crystal & system & method & remark & result \\
\hline
pair of neutral F and Rb atoms in vacuum & vs. Ecm, classical scattering on the repulsive part of V(r), lowest state found & scalar-relativistic ωB97M-V & not checked against measurements & σMT(E = 100 eV) 2.76 Å²; σMT(E = 300 eV) 1.66 Å²; σMT(E = 1000 eV) 0.812 Å²; σMT(E = 3000 eV) 0.363 Å² \\
an isolated pair of neutral Ca and Ni atoms & lowest electronic state found, classical scattering by the repulsive part of the potential, by centre-of-mass energy & scalar-relativistic MP2 & not checked against measurements; far from CCSD(T), as second order isn't enough & σMT(E = 100 eV) 3.00 Å²; σMT(E = 300 eV) 1.83 Å²; σMT(E = 1000 eV) 0.999 Å²; σMT(E = 3000 eV) 0.495 Å² \\
pair of neutral Al and S atoms in vacuum & vs. Ecm, classical scattering on the repulsive part of V(r), lowest state found & scalar-relativistic MP2 & not checked against measurements & σMT(E = 100 eV) 2.86 Å²; σMT(E = 300 eV) 1.51 Å²; σMT(E = 1000 eV) 0.696 Å²; σMT(E = 3000 eV) 0.280 Å² \\
an isolated pair of neutral Al and Tl atoms & lowest electronic state found, classical scattering by the repulsive part of the potential, by centre-of-mass energy & scalar-relativistic ωB97M-V & not checked against measurements & σMT(E = 100 eV) 4.14 Å²; σMT(E = 300 eV) 2.55 Å²; σMT(E = 1000 eV) 1.32 Å²; σMT(E = 3000 eV) 0.659 Å² \\
pair of neutral Ca and Rh atoms in vacuum & vs. Ecm, classical scattering on the repulsive part of V(r), lowest state found & scalar-relativistic CCSD(T) & not checked against measurements; less sure, as one determinant describes the pair poorly & σMT(E = 100 eV) 3.77 Å²; σMT(E = 300 eV) 2.40 Å²; σMT(E = 1000 eV) 1.33 Å²; σMT(E = 3000 eV) 0.665 Å² \\
an isolated pair of neutral Br and Ru atoms & lowest electronic state found, classical scattering by the repulsive part of the potential, by centre-of-mass energy & scalar-relativistic ωB97M-V & not checked against measurements & σMT(E = 100 eV) 4.56 Å²; σMT(E = 300 eV) 2.95 Å²; σMT(E = 1000 eV) 1.61 Å²; σMT(E = 3000 eV) 0.843 Å² \\
pair of neutral S and Sc atoms in vacuum & vs. Ecm, classical scattering on the repulsive part of V(r), lowest state found & scalar-relativistic LDA & not checked against measurements & σMT(E = 100 eV) 3.21 Å²; σMT(E = 300 eV) 1.92 Å²; σMT(E = 1000 eV) 0.871 Å²; σMT(E = 3000 eV) 0.382 Å² \\
an isolated pair of neutral S and In atoms & lowest electronic state found, classical scattering by the repulsive part of the potential, by centre-of-mass energy & scalar-relativistic LDA & not checked against measurements; the basis may hold a barely bound electron too tightly & σMT(E = 3000 eV) 0.620 Å² \\